{"formula": "Mg2SeTe", "sg": "P3m1, #156", "xc": "r2SCAN", "elastic stiffness constant C44 [GPa]": 13.52, "ν (Hill average)": 0.340, "polycrystalline P-wave velocity [km/s]": 4.211, "transverse wave speed cT in a polycrystalline solid [km/s]": 2.071, "θD from elastic constants [K]": 223.4}
{"formula": "CoPt2Pd", "sg": "P4/mmm", "xc": "MACE-MPA-0 (machine-learned potential)", "elastic stiffness constant C44 [GPa]": 104.7, "ν (Hill average)": 0.336, "polycrystalline P-wave velocity [km/s]": 4.615, "transverse wave speed cT in a polycrystalline solid [km/s]": 2.295, "θD from elastic constants [K]": 314.2}
{"formula": "scandium aluminum telluride (Sc3AlTe6)", "sg": "R-3, #148", "xc": "SevenNet-l3i5 (machine-learned potential)", "elastic stiffness constant C44 [GPa]": 23.35, "frequency of the highest optical mode at Γ in the computed cell [cm-1]": 259.0, "ΔE_mix vs. R-3 Sc2Te3 and R-3 Al2Te3 [meV/atom]": 12.33, "ν (Hill average)": 0.278, "polycrystalline P-wave velocity [km/s]": 3.445, "transverse wave speed cT in a polycrystalline solid [km/s]": 1.909}
{"formula": "intermetallic HfTiPd4Al2", "sg": "P-6m2, #187", "xc": "PET-MAD-S 1.6 (machine-learned potential)", "elastic stiffness constant C44 [GPa]": 41.69, "ν (Hill average)": 0.333, "polycrystalline P-wave velocity [km/s]": 5.072, "transverse wave speed cT in a polycrystalline solid [km/s]": 2.536, "θD from elastic constants [K]": 334.3}